First-principles data

| crystal | space group | case | method | remark | result |
|---|---|---|---|---|---|
| In2ZrTe3 | No. 12 | (0 1 0) face, 19.2 Å thick layer | GGA-PBEsol | - | electron work function 4.3 eV |
| TlIrCrO6 | No. 149 | neutral fluorine at an interstitial site, 27-atom supercell, referenced to the pure elements | GGA-PBEsol | - | E_f 0.3 eV |
| NbCuAl | No. 107 | - | GGA-PBEsol | - | DOS within ~0.2 eV of E_F 0.438 states/eV per atom; mean magnitude of the group velocity on the Fermi surface 4.680 10⁵ m/s |
| ordered GaAs0.8Sb0.2 | No. 119 | (1 0 0) face, 6.1 Å thick layer | HSE | - | mean nearest-neighbour distance 2.476 Å; film thickness measured between the outermost atomic centers 4.845 Å; shortest interatomic distance 2.449 Å |
| TaOI2 | - | sheet | HISS | - | electron affinity χ 3.7 eV |
| Y2PdGa | No. 123 | (1 1 0) face, 7.4 Å thick layer | GGA-PBEsol | doubtful | DOS within ~0.2 eV of E_F 0.889 states/eV per atom |
| Nb3WC4 | No. 166 | molybdenum substituting for tungsten, site fraction 1/4 | AM05 | doubtful: it includes the strain energy of another functional's geometry | substitution energy E_sub -0.2 eV |
| Ir3Rh5 | No. 25 | neutral vacant iridium site (site 1 of 2), 32-atom simulation cell, Rh-rich chemical potentials | r2SCAN+D3(BJ)+SOC | doubtful: it includes the strain energy of another functional's geometry | E_f 2.1 eV |
| LaY4Au5 | - | (110)-oriented film, t ≈ 10 Å, outermost Au atoms replaced with Cu | r²SCAN | - | DOS within ~0.2 eV of E_F 0.891 states/eV per atom |
| Ba3Zn2Sn4 | C2/m | - | GGA-PBEsol | - | average distance between Sn and its 3 nearest neighbours 2.751 Å |
| CaY8 | No. 139 | (1 1 0) face, 22.6 Å thick layer | BEEF-vdW | doubtful: it includes the strain energy of another functional's geometry | surface energy γ 1.1 J m⁻² |
| tetragonal PbTiO3 | No. 99 | iron substituting for lead, site fraction 1/8 | DD-r2SCANH | doubtful: the run may have ended in a false, metastable or unconverged electronic or spin state | computed widest gap in the density of states around E_F 2.931 eV; computed gap between the highest occupied and lowest unoccupied levels 2.931 eV; cell spin magnetic moment 2 Bohr magnetons; largest single-site spin moment (m_max) 1.971 Bohr magnetons |
| Ga2AlAs2Sb | No. 6 | neutral vacant arsenic site (site 2 of 4), cell size N_atoms = 24 | HSE | - | computed widest gap in the density of states around E_F 0.225 eV; computed gap between the highest occupied and lowest unoccupied levels 0.000 eV |
| Ti2AlN MAX phase | - | (10-10) face, 5.1 Å thick layer | r²SCAN | - | mean nearest-neighbour distance 2.196 Å; film thickness measured between the outermost atomic centers 5.969 Å; shortest interatomic distance 2.011 Å |
| Mo3Al2C | No. 213 | platinum substituting for aluminum, with 12.5% platinum | r²SCAN | doubtful: the cells may differ in a second way, such as a distortion that only some of them made, so their differences needn't come from the stated change | lattice parameter a 6.859 Å; ⟨d⟩ from the doped site to its 12 NNs 2.819 Å; volumetric strain based on volume per atom 0.270 % |
| Mn3Fe4 | No. 12 | (1 1 0) face, 7.6 Å thick layer | HSE | doubtful | electron work function 4.2 eV |
| D03 Fe3Ga | No. 225 | osmium substituting for iron (next to 8 Fe), site fraction 1/24 | BLYP | - | DOS within ~0.4 eV of E_F 1.060 states/eV per atom; spin polarization near E_F -33.24 %; cell spin magnetic moment 47.92 Bohr magnetons; largest single-site spin moment (m_max) 2.417 Bohr magnetons |
| Hf4SiP | No. 124 | tantalum substituting for hafnium, site fraction 1/16 | optB86b-vdW | - | DOS within ~0.4 eV of E_F 0.426 states/eV per atom |
| CsSnSb | No. 12 | - | PET-MAD-S 1.6 (machine-learned potential) | - | E_f -0.5 eV atom⁻¹ |
| Zr6AlTe2 | No. 157 | selenium substituting for tellurium, site fraction 1/6 | r2SCAN+SOC | - | DOS within ~0.4 eV of E_F 0.702 states/eV per atom |
| NbNi2 | No. 139 | (0 0 1) face, 11.7 Å thick layer | GGA-PBEsol | doubtful: the average over energy may be far from the value at the Fermi level itself, and can even change the other way | DOS within ~0.2 eV of E_F 0.800 states/eV per atom |
| V4Cr | R-3m | (10-11) surface, 3.4 Å film | r2SCAN+rVV10 | - | electron work function 3.8 eV |
| epsilon-MoO3 | - | lutetium substituting for molybdenum, site fraction 1/8 | optB86b-vdW | - | cell spin magnetic moment 2.999 Bohr magnetons; largest single-site spin moment (m_max) 1.161 Bohr magnetons |
| NaLuPd6O8 | No. 200 | - | HSE | - | computed widest gap in the density of states around E_F 0.522 eV; computed gap between the highest occupied and lowest unoccupied levels 0.522 eV |